DFT results

When Sc substituting for Hf in HfC (I4/mmm) (under +0.5% of biaxial strain in the (001) plane, 6.25% Sc) is calculated with DFT-PBEsol, the density of states within about 0.4 eV of the Fermi energy is 0.153 states/eV per atom. When beta-ThCl4 (110) (t_film = 9.0 Å) is calculated with DFT-PBEsol, the valence band maximum below the vacuum level is 8.16 eV. When a scandium atom occupying a titanium lattice site (Sc(Ti)) in AlB2-type TiB2 (sublattice concentration 1/8) is calculated with DFT-r2SCAN, the density of states within about 0.4 eV of the Fermi energy is 0.122 states/eV per atom. When Si substituting for Ge (site 2 of 2) in HfZrGe2O8 (I-4) (1 in 4) is calculated with DFT-PBEsol, the lattice parameter a is 4.828 Å, the lattice parameter c is 10.49 Å, the avg. dopant–NN distance (4 neighbors) is 1.673 Å and the change in average atomic volume is -1.449 %. We ran DFT-PBEsol on the (11-20) surface of InGaP2 (P3m1) (4.0 Å film) and found that its valence band maximum below the vacuum level is 5.69 eV. We ran DFT-PBEsol on the (100) surface of Au3CuSn4 (C2/m) (16.2 Å film) and found that its specific surface energy is 1.02 J m-2. When CoRuSi2 (110) (P4/mmm) (t_film = 6.1 Å) is calculated with DFT-PBEsol, the WF is 4.95 eV. We ran PBE+D3(BJ) on an isolated sheet of Sb2S3 (Pnma) (2-layer-thick film) and found that its energy of cleavage is 0.58 J m-2.